Computed values

* Mg2NaCsSb2 (P-3m1): LAK hole effective mass mh* harmonically averaged over directions 0.666 m_e
* SnAl4O8 (C2/m): r²SCAN (remark: doubtful) hole effective mass mh* harmonically averaged over directions 3.951 m_e
* SnGeSi4 (Imm2): GGA-PBEsol (remark: doubtful: the gap is so narrow that the bands may be inverted) hole effective mass mh* harmonically averaged over directions 0.153 m_e
* Al3Ag2LiO6 (C2/m): GGA-PBEsol hole effective mass mh* harmonically averaged over directions 1.583 m_e, isotropic shear modulus μ (Hill approximation) 55.12 GPa, isotropic Young's modulus in the Voigt–Reuss–Hill (VRH) scheme 147.7 GPa, Poisson's ratio νH in the Hill approximation 0.340, longitudinal sound velocity vl (polycrystalline) 6.603 km/s
* InAl2PAs2 (Cm): r²SCAN (remark: doubtful) hole effective mass mh* harmonically averaged over directions 0.270 m_e
* Be2HgZnTe4 (Cm): r²SCAN hole effective mass mh* harmonically averaged over directions 0.268 m_e
* ZrGeO4 (I-4m2): r²SCAN hole effective mass mh* harmonically averaged over directions 4.723 m_e
* Ti2Mg2SrO7 (Imm2): r²SCAN hole effective mass mh* harmonically averaged over directions 1.566 m_e
* BeAu2SiSe4 (I-42m): r²SCAN (remark: doubtful: the gap is so narrow that the bands may be inverted) hole effective mass mh* harmonically averaged over directions 0.128 m_e
* V2LuYO8 (I-4): TASK hole effective mass mh* harmonically averaged over directions 2.328 m_e
* WVO5 (P4/n): r2SCAN+D3(BJ) (remark: doubtful) hole effective mass mh* harmonically averaged over directions 3.006 m_e
* Ta2Mg2O7 (C2/m): GGA-PBEsol hole effective mass mh* harmonically averaged over directions 1.603 m_e, isotropic shear modulus μ (Hill approximation) 32.37 GPa, isotropic Young's modulus in the Voigt–Reuss–Hill (VRH) scheme 88.25 GPa, Poisson's ratio νH in the Hill approximation 0.363, longitudinal sound velocity vl (polycrystalline) 5.085 km/s
* Ca3CdF4Cl4 (Pm): r2SCAN+D3(BJ) (remark: doubtful) hole effective mass mh* harmonically averaged over directions 2.184 m_e
* BaPbHf2O6 (Imm2): r²SCAN hole effective mass mh* harmonically averaged over directions 1.194 m_e
* Co4As4SeS3 (R3): r²SCAN hole effective mass mh* harmonically averaged over directions 0.467 m_e, ω_max(Γ) of the simulation cell 389.1 cm^-1
* Al3CuAs2Se2 (P-4m2): GGA-PBEsol hole effective mass mh* harmonically averaged over directions 0.348 m_e, isotropic shear modulus μ (Hill approximation) 33.46 GPa, isotropic Young's modulus in the Voigt–Reuss–Hill (VRH) scheme 87.01 GPa, C11 128.1 GPa, C12 34.02 GPa
* Sn2BaS3 (P-3m1): r²SCAN hole effective mass mh* harmonically averaged over directions 0.388 m_e
* TaAlBa2O6 (Fm-3m): r2SCAN+rVV10 (remark: doubtful) hole effective mass mh* harmonically averaged over directions 1.217 m_e
* In3GaSe3S (Cm): LDA hole effective mass mh* harmonically averaged over directions 0.145 m_e
* Ca3SeSiC2 (Cmmm): TM (remark: doubtful) hole effective mass mh* harmonically averaged over directions 0.750 m_e
* Zn7S4Se3 (R3m): r²SCAN hole effective mass mh* harmonically averaged over directions 0.436 m_e
* AgSrPO4 (I-4): GGA-PBEsol hole effective mass mh* harmonically averaged over directions 6.233 m_e, C11 81.60 GPa, C12 60.57 GPa, C13 52.28 GPa, C33 48.68 GPa
* Cd2YSbO6 (R3): MGGAC hole effective mass mh* harmonically averaged over directions 2.936 m_e
* Ge6SSe4Te (P3m1): LDA (remark: doubtful: the gap is so narrow that the bands may be inverted) hole effective mass mh* harmonically averaged over directions 0.329 m_e